First-principles data

DFT (r2SCAN) run on Heusler Cu2TiIn (Fm-3m) finished: closest Cu–In contact distance = 2.68 Å, closest Cu–Ti contact distance = 2.68 Å
DFT (r2SCAN) run on V5Ge2As (I4/mcm) finished: real relative permittivity (n² − k²) at 633 nm = 1.6, absorptive part ε_2 of the complex permittivity for 633 nm light = 22